Calculated properties

iron sulfide Fe2S (Cmcm) | r2SCAN+rVV10 | mass density: 5.11 g/cc | decomposition energy ΔEd (compound minus competing phases): 156 meV/atom | atomisation energy per atom: 4.51 eV per atom | electronic density of states at the Fermi level N(EF): 0.57 per eV per atom
K5LiO2I2 (Pbam) | DFT (PBE) | mass density: 2.88 g/cc | decomposition energy ΔEd (compound minus competing phases): 37 meV/atom | atomisation energy per atom: 2.81 eV per atom